Calculated properties

Compound & Space group & System & measured & Method & Remark & Result \\
\hline
orthorhombic NaLiMnO3 & Fdd2, No. 43 & - & - & PBE+U & - & volume 9.8 A^3/atom \\
monoclinic CoFe & C2/m, No. 12 & uniaxial [010] strain of +1.5% & unstrained Fe0.5Co0.5 (alloy): ordered moment 2.9 μB (for Fe, neutron diffraction) & DFT (PBE) & - & DOS within ~0.2 eV of EF 0.872 states/eV per atom; spin polarization near EF -66.28 %; maximum atom-resolved spin moment 2.597 Bohr magnetons; strain energy Es 1.812 meV/atom; uniaxial stress σ (positive in tension) 3.522 GPa \\
rhombohedral LiTaN2 & R-3m, No. 166 & - & - & r2SCAN meta-GGA & - & calculated E_gap 1.66 eV \\
orthorhombic C (carbon) & Fmmm, No. 69 & [100] axis strained by +2%, remaining dimensions unchanged & - & rev-vdW-DF2 & - & strain energy Es 11.04 meV/atom; uniaxial stress σ (positive in tension) 19.99 GPa \\
GeBiSbTe4 & - & two-dimensional (2D) nanosheet, biaxially strained in plane by +1.2% & - & HSE06 hybrid DFT & - & calculated Eg (direct) 0.737 eV \\
tetragonal SmB5P & P4mm, No. 99 & uniaxial [001] strain of +2.4% & - & DFT (PBE) & - & average strain perpendicular to the loading direction -0.391 % \\
tetragonal GeSi7 & P-4m2, No. 115 & -3% biaxial (001) strain at constant perpendicular cell length & - & PBE0 & - & calculated Eg (direct) 1.988 eV \\
rhombohedral Cd2SeTe & R3m, No. 160 & under biaxial strain of -3% in the (0001) plane & - & Stillinger-Weber (force field) & without LO-TO splitting & top zone-centre optical mode 250 cm-1 \\
orthorhombic WMo3Te8 & Pmm2, No. 25 & - & - & DFT (PBE) & doubtful & hole effective mass (harmonic mean over directions) 1.511 mₑ \\
HfZrGe2O8 & Pm & - & - & MACE-MPA-0 (machine-learned potential) & - & bulk modulus 92 GPa \\
tetragonal KAgIn2Se4 & I-4, No. 82 & under an applied pressure of 4 GPa & - & HSEsol & doubtful: the step to a band edge, which was taken from another method's bands, may not hold here & calculated E_gap 0.34 eV \\
rutile titanium dioxide & - & under biaxial strain of +1.5% in the (001) plane & - & GFN1-xTB (tight binding) & - & strain energy Es 2.889 meV/atom; avg. in-plane stress (+ = tension) 3.231 GPa \\
HfTi3N4 & C2/m & +1.5% biaxial strain in the (001) plane & - & GFN1-xTB (tight binding) & - & strain energy Es 5.560 meV/atom; avg. in-plane stress (+ = tension) 5.644 GPa \\
monoclinic GaAlP2 & Cm, No. 8 & uniaxial [010] strain of -0.75% & - & SevenNet-0 (machine-learned potential) & - & volume 20.8 A^3/atom \\
trigonal In8Te3Se3S2 & P3m1, No. 156 & uniaxial [1-100] strain of +1.2% & - & HSE06@PBE & - & calculated E_gap 0.34 eV \\
trigonal HgSiBi2 & P3m1, No. 156 & under an applied pressure of 6 GPa & - & DFT (PBEsol) & - & volume 30.0 A^3/atom \\